Relaxed structures from a DFT study of N on Si's site at the C core of the basal 90° Shockley partial in SiC (P63mc)

They can include metastable forms and reference structures, such as a clean host or a free molecule. Learned potentials proposed many of the starting structures, and made any amorphous part.

The defect in the dipole's cell (C448NSi447, net moment 1 μB), relaxed in r2SCAN:
896
Lattice="19.5304 -20.1947 -1.4829 17.7455 20.1947 1.5496 0 0 12.3107" pbc="T T T"
C 7.022 -2.904 -0.113
Si 5.286 -2.221 -0.091
C 19.095 -17.972 -0.02
Si 20.894 -17.351 -0.015
C 20.98 -15.453 0.009
C 15.686 -15.425 -0.008
Si 17.46 -14.804 0.002
Si 22.772 -14.828 0.021
C 17.498 -12.909 0.021
C 22.814 -12.922 0.041
Si 15.736 -12.278 0.017
Si 21.04 -12.288 0.034
C 10.428 -10.41 0.017
C 15.737 -10.398 0.031
C 21.052 -10.392 0.047
Si 13.964 -9.781 0.028
Si 19.273 -9.762 0.043
C 8.649 -7.941 -0.005
C 13.945 -7.903 0.041
Si 10.422 -7.352 0.025
C 10.419 -5.501 0.042
C 31.809 -5.319 0.031
Si 6.943 -4.807 -0.049
Si 28.178 -4.577 0.039
C 33.728 -2.813 -0.002
C 28.166 -2.603 0.004
Si 31.962 -2.151 -0.019
Si 26.387 -12.316 0.061
C 26.399 -10.399 0.063
Si 24.618 -9.749 0.059
C 19.252 -7.865 0.057
C 24.616 -7.833 0.069
C 29.971 -7.828 0.057
Si 15.7 -7.263 0.051
Si 21.024 -7.232 0.066
Si 26.399 -7.179 0.071
C 15.652 -5.378 0.071
C 20.971 -5.34 0.084
C 26.383 -5.258 0.083
Si 12.151 -4.829 0.058
Si 17.399 -4.73 0.08
Si 22.74 -4.694 0.094
C 12.112 -2.943 0.092
C 17.286 -2.837 0.101
C 22.623 -2.8 0.122
Si 10.358 -2.431 0.076
Si 15.494 -2.223 0.103
Si 20.797 -2.187 0.112
Si 26.225 -2.075 0.132
C 15.261 -0.337 0.128
C 20.578 -0.304 0.131
Si 18.773 0.323 0.117
C 9.935 -0.565 0.225
Si 13.438 0.274 0.153
Si 24.047 0.371 0.192
C 7.794 1.992 0.195
C 25.84 -0.22 0.3
C 8.547 -0.471 0.751
N 7.756 0.58 0.884
C 29.615 -0.195 1.305
Si 7.903 -2.325 1.406
Si 4.677 0.274 1.37
Si 31.405 0.385 1.429
Si 18.239 -17.335 1.52
C 18.325 -15.442 1.54
Si 14.831 -14.777 1.533
Si 20.108 -14.814 1.55
Si 7.768 -7.331 1.525
C 7.784 -5.468 1.501
C 4.418 -2.89 1.464
C 30.993 -2.76 1.533
Si 2.697 -2.208 1.464
Si 34.662 -2.187 1.531
Si 29.205 -2.051 1.503
C 2.851 -0.314 1.466
C 34.866 -0.293 1.497
Si 36.669 0.329 1.513
C 4.928 2.192 1.477
C 31.581 2.275 1.502
Si 6.741 2.853 1.549
Si 33.356 2.881 1.519
Si 28.163 3.023 1.526
C 6.812 4.721 1.538
C 28.176 4.871 1.541
Si 29.946 5.453 1.54
Si 10.429 10.436 1.55
C 15.798 12.309 1.533
C 21.104 12.292 1.533
Si 17.584 12.933 1.529
Si 22.877 12.905 1.531
Si 12.24 12.973 1.532
C 17.641 14.824 1.508
C 22.917 14.785 1.507
Si 14.095 15.484 1.507
Si 19.433 15.454 1.502
C 19.547 17.348 1.475
Si 17.804 17.994 1.476
C 23.649 -15.463 1.563
C 14.856 -12.894 1.552
C 20.151 -12.914 1.569
C 25.484 -12.93 1.6
Si 13.09 -12.271 1.55
Si 18.383 -12.285 1.564
Si 23.707 -12.29 1.586
C 13.088 -10.404 1.563
C 18.389 -10.395 1.578
C 23.723 -10.387 1.595
Si 11.313 -9.802 1.558
Si 16.615 -9.767 1.574
Si 21.941 -9.755 1.59
Si 27.29 -9.748 1.605
C 11.304 -7.94 1.564
C 16.591 -7.877 1.588
C 21.928 -7.851 1.603
C 27.295 -7.821 1.608
Si 13.058 -7.3 1.579
Si 18.355 -7.245 1.597
Si 23.707 -7.211 1.61
Si 29.078 -7.172 1.595
C 13.026 -5.425 1.6
C 18.3 -5.357 1.616
C 23.666 -5.312 1.627
C 29.09 -5.238 1.58
Si 9.543 -4.89 1.572
Si 14.76 -4.756 1.611
Si 20.058 -4.715 1.626
Si 30.921 -4.661 1.567
Si 25.446 -4.647 1.632
C 9.567 -3.04 1.609
C 14.661 -2.862 1.638
C 19.939 -2.822 1.648
Si 12.879 -2.272 1.646
Si 18.132 -2.203 1.643
C 15.941 2.2 1.637
C 21.25 2.231 1.639
C 26.427 2.392 1.637
Si 12.32 2.769 1.644
Si 17.705 2.838 1.63
Si 22.987 2.879 1.641
C 12.241 4.669 1.606
C 17.617 4.726 1.606
C 22.921 4.764 1.607
Si 8.63 5.294 1.578
Si 14.025 5.331 1.601
Si 19.382 5.367 1.603
Si 24.664 5.436 1.594
C 8.638 7.22 1.566
C 13.993 7.238 1.579
C 19.341 7.26 1.581
C 24.643 7.306 1.574
C 29.953 7.322 1.558
Si 12.206 7.864 1.573
Si 17.56 7.881 1.577
Si 22.87 7.901 1.576
Si 28.179 7.926 1.559
C 12.206 9.776 1.555
C 17.551 9.771 1.557
C 22.858 9.773 1.559
Si 15.777 10.408 1.552
Si 21.091 10.405 1.554
Si 26.397 10.389 1.559
C 25.351 -2.746 1.668
Si 23.489 -2.157 1.666
C 12.563 -0.39 1.707
C 17.922 -0.317 1.655
C 23.219 -0.278 1.717
Si 16.11 0.308 1.66
Si 21.421 0.339 1.674
C 10.527 2.079 1.659
Si 10.708 0.186 1.808
Si 26.621 0.546 1.881
Si 7.239 0.393 2.769
Si 28.828 0.55 2.808
C 5.513 -0.336 2.929
Si 6.931 -4.829 3.02
C 7.004 -2.942 2.95
Si 5.307 -2.241 2.974
C 32.228 -0.264 2.982
Si 2.025 0.322 2.991
Si 34.026 0.347 3.031
C 2.223 2.216 3.012
C 29.004 2.396 3.043
Si 4.035 2.831 3.013
Si 30.764 2.944 3.048
C 14.971 14.839 3.049
C 20.284 14.806 3.046
Si 22.062 15.429 3.043
Si 16.775 15.465 3.044
C 16.886 17.362 3.021
C 19.092 -17.97 3.061
Si 20.89 -17.344 3.07
C 15.686 -15.425 3.07
C 20.978 -15.449 3.09
Si 17.461 -14.803 3.08
Si 22.769 -14.824 3.105
C 17.499 -12.909 3.099
C 22.813 -12.919 3.122
Si 15.736 -12.277 3.095
Si 21.04 -12.287 3.113
Si 26.386 -12.31 3.146
C 10.428 -10.41 3.094
C 15.737 -10.397 3.109
C 21.052 -10.391 3.125
C 26.398 -10.395 3.143
Si 13.964 -9.78 3.105
Si 19.273 -9.762 3.121
Si 24.618 -9.748 3.138
C 8.648 -7.938 3.07
C 13.945 -7.901 3.116
C 19.252 -7.865 3.135
C 24.615 -7.832 3.147
C 29.971 -7.827 3.135
Si 10.419 -7.343 3.098
Si 15.7 -7.261 3.128
Si 21.024 -7.232 3.144
C 10.411 -5.488 3.111
C 15.65 -5.377 3.147
C 31.809 -5.319 3.109
Si 12.143 -4.817 3.139
Si 28.178 -4.577 3.117
C 33.728 -2.813 3.076
C 28.166 -2.603 3.081
Si 31.961 -2.151 3.059
C 7.629 2.202 3.072
C 34.199 2.238 3.057
C 9.527 4.63 3.13
C 14.938 4.708 3.145
C 20.277 4.739 3.147
C 25.544 4.835 3.134
C 30.809 4.818 3.075
Si 11.322 5.298 3.136
Si 5.915 5.359 3.077
Si 16.713 5.354 3.141
Si 22.032 5.386 3.142
Si 27.299 5.47 3.09
C 11.311 7.219 3.114
C 16.672 7.251 3.119
C 21.997 7.272 3.118
C 27.294 7.331 3.097
Si 9.531 7.868 3.104
Si 14.886 7.873 3.115
Si 20.221 7.888 3.116
Si 25.52 7.919 3.108
C 9.536 9.788 3.091
C 14.882 9.771 3.095
C 20.209 9.771 3.096
C 25.512 9.781 3.099
Si 13.105 10.416 3.091
Si 18.438 10.406 3.092
Si 23.739 10.396 3.093
C 13.125 12.327 3.074
C 18.457 12.299 3.071
C 23.743 12.271 3.074
Si 14.918 12.944 3.069
Si 20.233 12.922 3.068
Si 26.399 -7.18 3.15
C 20.971 -5.34 3.161
C 26.383 -5.258 3.161
Si 17.398 -4.73 3.157
Si 22.74 -4.694 3.172
C 12.088 -2.931 3.175
C 17.283 -2.836 3.178
C 22.623 -2.8 3.2
Si 10.327 -2.389 3.186
Si 15.488 -2.222 3.18
Si 20.798 -2.187 3.19
Si 26.225 -2.075 3.21
C 15.249 -0.336 3.201
C 20.578 -0.303 3.208
Si 13.419 0.273 3.237
Si 18.774 0.323 3.193
C 13.252 2.166 3.186
C 18.608 2.215 3.173
C 23.866 2.262 3.187
Si 9.531 2.702 3.158
Si 15.026 2.816 3.173
Si 20.359 2.853 3.173
Si 25.568 2.974 3.173
Si 24.047 0.371 3.27
C 9.87 -0.546 3.42
C 25.84 -0.22 3.377
C 8.283 -0.52 3.992
C 29.613 -0.195 4.383
C 4.428 -2.869 4.529
Si 7.881 -2.355 4.468
Si 2.698 -2.212 4.539
C 2.888 -0.315 4.523
Si 4.693 0.308 4.491
Si 31.403 0.386 4.507
C 17.968 19.891 4.546
Si 18.237 -17.333 4.6
C 23.651 -15.468 4.645
C 18.325 -15.441 4.619
Si 14.831 -14.777 4.611
Si 20.107 -14.813 4.631
C 14.855 -12.894 4.63
C 20.151 -12.913 4.648
Si 13.09 -12.271 4.627
Si 18.382 -12.285 4.642
C 13.087 -10.404 4.639
Si 11.312 -9.801 4.634
C 11.302 -7.937 4.636
Si 7.766 -7.335 4.602
C 7.779 -5.475 4.576
Si 30.921 -4.661 4.645
C 30.993 -2.76 4.611
Si 34.66 -2.186 4.611
Si 29.204 -2.051 4.58
C 34.861 -0.292 4.579
Si 36.661 0.332 4.598
C 4.912 2.2 4.555
C 31.581 2.275 4.58
Si 6.74 2.822 4.598
Si 33.355 2.881 4.597
Si 28.163 3.023 4.603
C 6.805 4.712 4.619
C 28.176 4.871 4.618
Si 29.946 5.452 4.618
C 8.636 7.223 4.644
C 29.952 7.322 4.635
Si 28.179 7.926 4.637
C 12.206 9.776 4.633
C 17.551 9.771 4.634
C 22.858 9.773 4.635
Si 10.429 10.438 4.629
Si 15.776 10.408 4.63
Si 21.09 10.403 4.631
Si 26.397 10.391 4.635
C 15.798 12.308 4.61
C 21.101 12.288 4.61
Si 17.583 12.932 4.606
Si 22.873 12.896 4.609
Si 12.24 12.974 4.61
C 17.639 14.823 4.587
C 22.91 14.771 4.586
Si 14.095 15.484 4.585
Si 19.429 15.454 4.581
C 19.538 17.348 4.559
Si 17.796 17.995 4.559
C 25.486 -12.94 4.683
Si 23.709 -12.295 4.668
C 18.389 -10.395 4.656
C 23.724 -10.39 4.674
Si 16.615 -9.767 4.651
Si 21.942 -9.756 4.668
Si 27.29 -9.75 4.686
C 16.592 -7.877 4.665
C 21.929 -7.852 4.681
C 27.295 -7.822 4.687
Si 13.057 -7.298 4.654
Si 18.355 -7.245 4.675
Si 23.707 -7.212 4.689
Si 29.078 -7.173 4.674
C 13.024 -5.424 4.673
C 18.3 -5.357 4.693
C 23.666 -5.312 4.705
C 29.09 -5.238 4.658
Si 9.54 -4.896 4.65
Si 14.758 -4.755 4.688
Si 20.058 -4.715 4.703
Si 25.446 -4.647 4.71
C 9.553 -3.057 4.695
C 14.658 -2.861 4.714
C 19.939 -2.822 4.724
C 25.351 -2.746 4.746
Si 12.874 -2.264 4.725
Si 18.133 -2.203 4.718
Si 23.489 -2.157 4.743
C 17.923 -0.317 4.729
Si 16.11 0.308 4.733
C 10.502 2.089 4.718
C 15.943 2.2 4.713
C 21.25 2.231 4.717
C 26.427 2.392 4.714
Si 12.304 2.769 4.713
Si 17.705 2.838 4.708
Si 22.987 2.879 4.719
C 12.238 4.67 4.681
C 17.617 4.726 4.684
C 22.922 4.764 4.685
Si 8.622 5.295 4.657
Si 14.023 5.331 4.678
Si 19.382 5.368 4.681
Si 24.664 5.436 4.671
C 13.993 7.238 4.656
C 19.341 7.26 4.658
C 24.643 7.306 4.651
Si 12.205 7.864 4.651
Si 17.56 7.881 4.654
Si 22.87 7.901 4.653
C 12.566 -0.381 4.795
C 23.219 -0.278 4.794
Si 21.421 0.339 4.752
Si 10.689 0.189 4.893
Si 26.621 0.546 4.96
Si 7.448 0.238 5.788
Si 28.827 0.55 5.886
C 7.013 -2.959 6.036
C 5.594 -0.349 5.975
C 19.094 -17.97 6.137
Si 20.894 -17.347 6.15
C 15.685 -15.424 6.148
C 8.648 -7.941 6.147
Si 6.933 -4.836 6.102
Si 5.326 -2.247 6.054
Si 31.96 -2.151 6.137
C 32.224 -0.263 6.061
Si 2.05 0.32 6.069
Si 34.021 0.349 6.11
C 7.671 2.124 6.089
C 2.227 2.214 6.09
C 34.197 2.239 6.135
C 29.004 2.396 6.121
Si 4.038 2.83 6.1
Si 30.763 2.944 6.126
C 18.457 12.3 6.148
Si 14.918 12.944 6.146
Si 20.234 12.922 6.145
C 14.971 14.839 6.127
C 20.287 14.809 6.123
Si 22.066 15.429 6.116
Si 16.774 15.465 6.123
C 16.884 17.361 6.102
C 20.981 -15.451 6.169
Si 17.459 -14.803 6.159
Si 22.776 -14.834 6.187
C 17.498 -12.909 6.177
C 22.815 -12.927 6.202
Si 15.735 -12.277 6.172
Si 21.042 -12.29 6.192
Si 26.389 -12.326 6.229
C 10.428 -10.41 6.17
C 15.737 -10.398 6.186
C 21.053 -10.394 6.203
C 26.399 -10.405 6.224
Si 13.964 -9.781 6.181
Si 19.274 -9.763 6.199
Si 24.62 -9.753 6.217
C 13.945 -7.903 6.191
C 19.253 -7.866 6.212
C 24.616 -7.835 6.225
C 29.971 -7.829 6.213
Si 10.42 -7.349 6.174
Si 15.7 -7.262 6.204
Si 21.025 -7.234 6.222
Si 26.399 -7.18 6.228
C 10.414 -5.498 6.186
C 15.652 -5.378 6.222
C 20.971 -5.341 6.239
C 26.382 -5.258 6.239
C 31.808 -5.319 6.187
Si 12.144 -4.822 6.214
Si 17.399 -4.73 6.233
Si 22.74 -4.694 6.249
Si 28.178 -4.577 6.195
C 33.726 -2.813 6.154
C 28.166 -2.603 6.159
C 18.608 2.215 6.25
Si 9.541 2.693 6.222
Si 15.023 2.817 6.247
C 9.527 4.626 6.206
C 14.938 4.709 6.221
C 20.277 4.739 6.224
C 25.544 4.835 6.211
C 30.809 4.818 6.152
Si 5.92 5.345 6.159
Si 11.321 5.296 6.212
Si 16.712 5.354 6.218
Si 22.032 5.385 6.219
Si 27.299 5.47 6.167
C 11.311 7.218 6.192
C 16.672 7.252 6.196
C 21.997 7.271 6.196
C 27.294 7.331 6.174
Si 9.531 7.865 6.183
Si 14.886 7.873 6.192
Si 20.221 7.887 6.193
Si 25.52 7.919 6.185
C 9.536 9.786 6.17
C 14.882 9.771 6.173
C 20.208 9.77 6.174
C 25.512 9.781 6.176
Si 13.105 10.416 6.169
Si 18.439 10.406 6.169
Si 23.739 10.394 6.171
C 13.125 12.327 6.152
C 23.742 12.267 6.152
C 12.092 -2.938 6.251
C 17.287 -2.837 6.253
C 22.623 -2.8 6.277
Si 10.329 -2.404 6.264
Si 15.494 -2.222 6.253
Si 20.798 -2.188 6.267
Si 26.225 -2.075 6.288
C 15.263 -0.336 6.275
C 20.578 -0.304 6.285
Si 13.439 0.274 6.307
Si 18.774 0.323 6.269
Si 24.047 0.371 6.347
C 13.248 2.167 6.257
C 23.866 2.262 6.265
Si 20.359 2.853 6.25
Si 25.568 2.973 6.251
C 9.898 -0.569 6.522
C 25.84 -0.22 6.455
C 8.327 -0.557 7.152
C 29.613 -0.195 7.461
C 4.439 -2.871 7.606
Si 7.899 -2.377 7.565
Si 2.709 -2.215 7.618
C 2.923 -0.319 7.59
Si 4.754 0.288 7.565
Si 31.402 0.386 7.585
C 4.934 2.18 7.627
C 19.547 17.349 7.635
Si 17.801 17.994 7.636
C 17.987 19.891 7.619
Si 18.238 -17.335 7.677
C 23.66 -15.49 7.725
C 18.324 -15.442 7.696
Si 14.83 -14.777 7.689
Si 20.107 -14.815 7.708
C 14.855 -12.894 7.708
C 20.149 -12.915 7.725
Si 13.09 -12.271 7.705
Si 18.382 -12.285 7.72
Si 23.717 -12.31 7.746
C 13.088 -10.405 7.717
C 18.389 -10.396 7.733
Si 11.313 -9.804 7.711
Si 16.615 -9.767 7.729
Si 21.945 -9.761 7.746
C 11.304 -7.942 7.714
C 16.591 -7.878 7.742
Si 7.766 -7.34 7.681
Si 13.059 -7.304 7.73
C 7.781 -5.483 7.657
C 13.03 -5.433 7.746
C 29.09 -5.238 7.736
Si 9.545 -4.915 7.728
Si 30.921 -4.661 7.723
C 30.992 -2.76 7.689
Si 34.66 -2.186 7.687
Si 29.204 -2.051 7.659
C 34.862 -0.292 7.652
Si 36.664 0.332 7.67
C 31.58 2.275 7.658
Si 6.768 2.764 7.652
Si 33.354 2.881 7.675
Si 28.163 3.023 7.681
C 6.822 4.667 7.69
C 28.176 4.871 7.696
Si 8.628 5.281 7.734
Si 24.664 5.436 7.749
Si 29.946 5.452 7.695
C 8.638 7.212 7.722
C 13.993 7.238 7.734
C 19.341 7.26 7.736
C 24.644 7.306 7.729
C 29.952 7.322 7.713
Si 12.205 7.862 7.728
Si 17.56 7.881 7.732
Si 22.87 7.899 7.731
Si 28.179 7.926 7.714
C 12.206 9.775 7.711
C 17.551 9.771 7.712
C 22.857 9.771 7.713
Si 10.429 10.435 7.708
Si 15.777 10.408 7.708
Si 21.09 10.401 7.709
Si 26.397 10.389 7.712
C 15.799 12.309 7.688
C 21.101 12.287 7.687
Si 17.584 12.932 7.684
Si 22.872 12.895 7.686
Si 12.24 12.973 7.688
C 17.641 14.824 7.664
C 22.909 14.772 7.661
Si 14.094 15.484 7.663
Si 19.432 15.453 7.659
C 25.495 -12.978 7.766
C 23.729 -10.4 7.751
Si 27.292 -9.752 7.762
C 21.931 -7.855 7.758
C 27.295 -7.823 7.764
Si 18.355 -7.246 7.752
Si 23.708 -7.213 7.766
Si 29.078 -7.173 7.751
C 18.3 -5.358 7.77
C 23.666 -5.313 7.783
Si 14.762 -4.758 7.763
Si 20.058 -4.716 7.78
Si 25.446 -4.647 7.788
C 9.57 -3.084 7.776
C 14.671 -2.865 7.787
C 19.94 -2.822 7.802
C 25.351 -2.747 7.824
Si 12.892 -2.272 7.795
Si 18.134 -2.203 7.795
Si 23.488 -2.157 7.821
C 17.927 -0.318 7.807
Si 16.116 0.307 7.809
Si 21.42 0.339 7.829
C 10.516 2.076 7.792
C 15.942 2.2 7.789
C 21.25 2.23 7.795
C 26.427 2.392 7.792
Si 12.309 2.769 7.787
Si 17.705 2.838 7.784
Si 22.987 2.879 7.797
C 12.24 4.67 7.757
C 17.617 4.726 7.761
C 22.921 4.764 7.762
Si 14.024 5.331 7.755
Si 19.382 5.367 7.758
C 12.609 -0.386 7.863
C 23.218 -0.278 7.872
Si 10.758 0.17 7.952
Si 26.62 0.546 8.038
Si 7.49 0.221 8.868
Si 28.826 0.55 8.965
C 7.024 -2.965 9.128
Si 5.338 -2.254 9.142
C 5.637 -0.365 9.069
C 32.226 -0.264 9.138
Si 2.052 0.316 9.133
C 19.096 -17.972 9.212
Si 20.898 -17.353 9.221
C 20.98 -15.455 9.243
C 15.685 -15.425 9.225
Si 17.46 -14.803 9.236
Si 15.736 -12.278 9.25
C 10.428 -10.41 9.249
C 8.648 -7.942 9.228
Si 6.939 -4.839 9.186
C 33.727 -2.813 9.231
C 28.166 -2.603 9.237
Si 31.961 -2.151 9.215
Si 34.025 0.348 9.186
C 7.697 2.082 9.187
C 2.237 2.209 9.163
C 34.198 2.239 9.212
C 29.004 2.396 9.199
Si 4.06 2.804 9.184
Si 30.763 2.944 9.204
C 30.809 4.818 9.23
Si 5.941 5.281 9.248
Si 27.299 5.47 9.245
C 9.537 9.781 9.248
Si 13.105 10.415 9.246
Si 18.439 10.406 9.247
Si 23.738 10.392 9.249
C 13.125 12.326 9.229
C 18.458 12.3 9.226
C 23.741 12.264 9.228
Si 14.918 12.944 9.224
Si 20.235 12.922 9.223
C 14.971 14.839 9.204
C 20.29 14.809 9.201
Si 22.071 15.428 9.195
Si 16.774 15.464 9.2
C 16.885 17.361 9.177
Si 22.774 -14.836 9.258
C 17.498 -12.909 9.254
C 22.813 -12.929 9.275
Si 21.041 -12.291 9.268
Si 26.392 -12.325 9.299
C 15.737 -10.398 9.264
C 21.053 -10.395 9.28
C 26.401 -10.404 9.297
Si 13.964 -9.781 9.259
Si 19.274 -9.763 9.276
Si 24.621 -9.754 9.293
C 13.944 -7.903 9.27
C 19.253 -7.866 9.29
C 24.616 -7.835 9.303
C 29.972 -7.828 9.29
Si 10.423 -7.357 9.253
Si 15.7 -7.263 9.282
Si 21.025 -7.234 9.299
Si 26.399 -7.18 9.305
C 10.422 -5.509 9.265
C 15.652 -5.379 9.301
C 20.971 -5.341 9.316
C 26.382 -5.259 9.316
C 31.809 -5.319 9.264
Si 12.159 -4.84 9.29
Si 17.4 -4.731 9.311
Si 22.74 -4.694 9.327
Si 28.177 -4.577 9.273
C 12.132 -2.966 9.324
C 17.289 -2.838 9.332
Si 10.382 -2.457 9.33
Si 15.498 -2.224 9.331
Si 20.797 -2.188 9.345
Si 18.773 0.322 9.348
C 13.254 2.167 9.334
C 18.607 2.215 9.328
C 23.866 2.262 9.342
Si 9.555 2.683 9.298
Si 15.027 2.818 9.324
Si 20.359 2.853 9.328
Si 25.568 2.973 9.329
C 9.533 4.614 9.283
C 14.939 4.709 9.299
C 20.277 4.739 9.302
C 25.544 4.835 9.289
Si 11.323 5.293 9.29
Si 16.713 5.354 9.295
Si 22.032 5.385 9.297
C 11.312 7.215 9.27
C 16.673 7.252 9.274
C 21.997 7.271 9.274
C 27.295 7.331 9.252
Si 9.53 7.856 9.262
Si 14.887 7.873 9.269
Si 20.221 7.887 9.271
Si 25.52 7.919 9.263
C 14.882 9.771 9.25
C 20.208 9.77 9.251
C 25.512 9.78 9.254
C 22.623 -2.8 9.355
Si 26.224 -2.075 9.365
C 15.273 -0.338 9.355
C 20.578 -0.304 9.363
Si 13.456 0.274 9.38
Si 24.046 0.371 9.425
C 10.011 -0.627 9.53
C 25.839 -0.22 9.533
C 8.558 -0.704 9.963
C 29.614 -0.195 10.539
Si 7.937 -2.353 10.643
C 2.894 -0.323 10.642
C 7.783 -5.479 10.741
C 4.432 -2.891 10.673
Si 2.71 -2.211 10.688
Si 29.204 -2.051 10.736
C 34.866 -0.293 10.729
Si 4.763 0.245 10.686
Si 36.671 0.329 10.744
Si 31.404 0.386 10.662
C 4.94 2.144 10.719
C 31.58 2.275 10.735
C 17.641 14.823 10.741
C 22.914 14.766 10.737
Si 14.095 15.484 10.74
Si 19.432 15.453 10.736
C 19.545 17.346 10.707
Si 17.803 17.995 10.709
C 17.984 19.89 10.683
Si 18.24 -17.336 10.752
C 23.655 -15.478 10.793
C 18.325 -15.443 10.772
Si 14.831 -14.777 10.767
Si 20.107 -14.816 10.783
C 25.488 -12.953 10.826
C 14.855 -12.894 10.785
C 20.15 -12.915 10.802
Si 13.091 -12.271 10.783
Si 18.382 -12.285 10.797
Si 23.711 -12.3 10.817
C 13.088 -10.405 10.795
C 18.389 -10.396 10.811
C 23.726 -10.393 10.827
Si 11.313 -9.804 10.791
Si 16.615 -9.767 10.807
Si 21.943 -9.758 10.823
Si 27.291 -9.751 10.837
C 11.304 -7.941 10.796
C 16.591 -7.877 10.821
C 21.929 -7.853 10.836
C 27.295 -7.822 10.84
Si 7.766 -7.337 10.762
Si 13.059 -7.305 10.812
Si 18.355 -7.246 10.83
Si 23.708 -7.212 10.843
Si 29.078 -7.173 10.828
C 13.031 -5.435 10.832
C 18.299 -5.357 10.849
C 29.09 -5.238 10.813
Si 9.552 -4.924 10.806
Si 14.764 -4.759 10.843
Si 30.921 -4.661 10.8
C 9.591 -3.104 10.846
C 30.993 -2.76 10.767
Si 34.663 -2.187 10.764
Si 6.792 2.597 10.796
Si 33.355 2.881 10.752
Si 28.163 3.023 10.759
C 6.846 4.579 10.808
C 12.243 4.67 10.836
C 17.617 4.726 10.839
C 22.921 4.764 10.84
C 28.176 4.872 10.774
Si 8.631 5.256 10.817
Si 14.026 5.332 10.833
Si 19.382 5.367 10.836
Si 24.664 5.436 10.826
Si 29.946 5.453 10.773
C 8.636 7.199 10.801
C 13.994 7.238 10.811
C 19.341 7.26 10.814
C 24.644 7.306 10.807
C 29.953 7.322 10.791
Si 12.206 7.862 10.805
Si 17.56 7.881 10.81
Si 22.87 7.9 10.809
Si 28.179 7.926 10.792
C 12.207 9.775 10.788
C 17.551 9.771 10.79
C 22.858 9.772 10.792
Si 10.43 10.435 10.784
Si 15.777 10.407 10.785
Si 21.09 10.402 10.787
Si 26.397 10.388 10.792
C 15.799 12.308 10.766
C 21.101 12.287 10.765
Si 17.584 12.932 10.762
Si 22.874 12.894 10.762
Si 12.24 12.973 10.766
C 23.666 -5.312 10.86
Si 20.058 -4.716 10.858
Si 25.446 -4.647 10.865
C 14.674 -2.865 10.869
C 19.939 -2.822 10.881
C 25.351 -2.746 10.901
Si 12.897 -2.274 10.871
Si 18.133 -2.203 10.875
Si 23.488 -2.157 10.899
C 12.615 -0.385 10.935
C 17.925 -0.318 10.888
C 23.218 -0.278 10.95
Si 16.114 0.307 10.892
Si 21.42 0.339 10.908
C 10.523 2.079 10.869
C 15.941 2.2 10.869
C 21.249 2.23 10.873
C 26.427 2.392 10.87
Si 12.318 2.771 10.863
Si 17.705 2.838 10.863
Si 22.987 2.879 10.874
Si 10.774 0.189 10.993
Si 26.621 0.546 11.115
Si 28.827 0.55 12.042
C 5.374 -0.437 12.202
C 32.228 -0.264 12.215
Si 2.058 0.307 12.207
C 2.235 2.206 12.239
Si 4.052 2.812 12.248
Si 34.026 0.347 12.262
C 34.199 2.238 12.289
C 29.004 2.396 12.277
Si 30.763 2.944 12.281
C 30.809 4.818 12.308
Si 5.927 5.322 12.297
Si 27.299 5.47 12.323
C 11.313 7.216 12.348
C 27.294 7.331 12.33
Si 9.531 7.86 12.335
Si 14.887 7.873 12.347
Si 20.221 7.888 12.349
Si 25.52 7.919 12.341
C 9.537 9.783 12.323
C 14.882 9.771 12.328
C 20.209 9.771 12.33
C 25.512 9.78 12.333
Si 13.105 10.415 12.324
Si 18.439 10.406 12.325
Si 23.738 10.394 12.328
C 13.125 12.326 12.307
C 18.457 12.299 12.304
C 23.741 12.268 12.308
Si 14.919 12.944 12.302
Si 20.234 12.922 12.301
C 14.972 14.839 12.282
C 20.287 14.806 12.278
Si 22.068 15.428 12.266
Si 16.775 15.465 12.277
C 16.887 17.361 12.253
C 13.249 2.166 12.417
C 18.607 2.215 12.406
C 23.866 2.262 12.42
Si 9.601 2.684 12.415
Si 15.025 2.817 12.404
Si 20.359 2.853 12.406
Si 25.568 2.974 12.406
C 9.539 4.613 12.369
C 14.938 4.708 12.377
C 20.277 4.739 12.38
C 25.544 4.836 12.367
Si 11.329 5.295 12.369
Si 16.713 5.354 12.374
Si 22.032 5.386 12.375
C 16.673 7.251 12.352
C 21.997 7.272 12.352
C 17.986 19.889 13.765
